Calculated properties

## Cr₂OSI₂ [No. 25]
r2SCAN+rVV10 results
E_form: -1.14 eV/atom

## Si₃CO₈ [No. 1]
PBEsol results
mean atomic volume: 14.1 Å³/atom

## CuIn [No. 221]
WC results
DOS within ~0.2 eV of EF: 0.411 states/eV per atom
average electron speed at the Fermi level: 10.90 10⁵ m/s

## ordered Sn₀.₂₅Si₀.₂₅Ge₀.₅ [No. 156], -2% isotropic strain within the (0001) plane
PBE results
mean atomic volume: 25.0 Å³/atom